{"compound": "Li", "space_group": "Im-3m", "method": "PBEsol", "lattice constant a [Å]": 3.426, "mass density [g/cm³]": 0.573, "average distance from each atom to its closest neighbor [Å]": 2.967, "lab value": "a = 3.51 Å (bcc, higher-temperature allotrope), density = 0.534 g/cm³ (at STP)"}